## InHCl (I4/mmm, #139), 4 GPa
HISS results
computed smallest valence-to-conduction band gap at the same k-point: 3.384 eV